Computed values

MACE-MPA-0 (machine-learned potential) run on Hf2Zr2N3 [I4/mmm, No. 139] finished: elastic tensor component C44 = 103.6 GPa, Poisson's ratio from the Hill-averaged bulk and shear moduli = 0.279, longitudinal sound velocity v_l (polycrystalline) = 6.058 km s⁻¹, transverse sound velocity v_t of the polycrystalline aggregate = 3.356 km s⁻¹, Debye characteristic temperature from elastic data = 466.6 K
RPA@r2SCAN run on LaAuTe2 [C2/m, No. 12] finished: ΔH_f = -0.97 eV atom⁻¹
GGA-PBEsol run on GaAl5P6 [P-4m2] (remark: without LO-TO splitting) finished: ω_max(Γ) = 478 cm-1
r2SCAN+rVV10 run on Ti5Ir [Cmmm, No. 65] finished: volume per atom = 16.0 Å3/atom
PET-OMat-S (machine-learned potential) run on BaAgSiGe2 [I4mm] (remark: without LO-TO splitting) finished: ω_max(Γ) = 274 cm-1
LAK run on MgYAu2 [Fm-3m] finished: calculated band gap = 0.00 eV
PBEsol+DMFT run on YMn2Cu [R3m, No. 160] finished: largest local d moment surviving at long times in the paramagnet = 0.364 μ_B, largest unscreened (instantaneous) d-shell local moment = 2.112 μ_B, quasiparticle mass renormalization = 1.433
r²SCAN run on BaCa2S3 [Immm, No. 71] finished: harmonic average of the effective mass of holes over crystal directions = 0.774 m_0